Simulation summary

compound, case, method, remark, coverage-induced change in adsorption energy from the clean surface (positive if weaker) [eV]
SiH3SiH2 adsorbed on Ru(0001) precovered with 11.8 O per nm², 1.02 nm² cell, optB88-vdW//rev-vdW-DF2, the same calculation in rev-vdW-DF2 missed its lab check on clean surfaces; an adsorbate has partly split; an adsorbed state may be short-lived, 3.27
Mo((CH3)3CN) adsorbed on Mo(110) precovered with 10.7 O per nm², A = 1.12 nm², optB88-vdW//rev-vdW-DF2, "the same calculation in rev-vdW-DF2 missed its lab check on clean surfaces; the layer rearranges into a higher form than its reference, and a lower one may exist; a bond is so stretched that an adsorbate may be little more than its pieces; a ligand is bound by another atom than usual; the layer has a lower arrangement that the search missed", 1.11